DFT results

CdCu₂GeS₃Se (space group Cm, #8) by PBEsol (remark: doubtful: the gap is so narrow that the bands may be inverted) -> electron effective mass m* 0.06 m_0
SnCl₃Br (space group Pmn2₁, #31), under an applied pressure of 1 GPa by rev-vdW-DF2 -> electron effective mass m* 0.64 m_0
In2O3 (space group Cmc21), +3% biaxial strain in the (001) plane, other dimensions held by HSE06 -> electron effective mass m* 0.28 m_0; vs measured: unstrained In2O3 (Ia-3): electron mass = 0.3 m_e (crystalline)
chalcopyrite AgGaS2 (space group I-42d) by r2SCAN -> electron effective mass m* 0.18 m_0
chalcopyrite ZnSiAs₂, uniaxial strain ∥ [001]: +3.6% by N12 -> electron effective mass m* 0.07 m_0
CuC₂N₃ (space group Pnma, #62) by r2SCAN (remark: doubtful) -> electron effective mass m* 0.62 m_0
C12H14Cl4N4O2Pt (space group P-1) by r²SCAN+D3(BJ) -> electron effective mass m* 2.79 m_0
InGeS₃ (space group C2/m, #12), under an applied pressure of 1 GPa by SOGGA -> electron effective mass m* 0.29 m_0
Ag₂SiSeTe₂ (space group Cmc2₁, #36) by r2SCAN -> electron effective mass m* 0.13 m_0
TlLiNaPO₄ (space group I4̄, #82) by r²SCAN+D3(BJ) -> electron effective mass m* 0.69 m_0
IrNaCs₂Cl₆ (space group Fm3̄m, #225) by HSE06 -> electron effective mass m* 0.64 m_0
Sn₃BaO₄ (space group P6̄2c, #190) by r²SCAN+rVV10 -> electron effective mass m* 0.53 m_0
Cs₄Se₂TeS₃ (space group Cc, #9), P1 configuration, 62% heteroatomic pairs by r2SCAN -> electron effective mass m* 0.61 m_0
CuAs2O6 (space group P-1), on the lattice of CuV2O6 by PBEsol -> electron effective mass m* 1.02 m_0
GeS₂ (space group I4̄2d, #122) by PBEsol+D3(BJ) (remark: doubtful: it relaxed to a cell whose proportions differ from the given one's by over 8%) -> electron effective mass m* 0.56 m_0
Zr3PtS8 (space group P-3m1) by TASK -> electron effective mass m* 0.69 m_0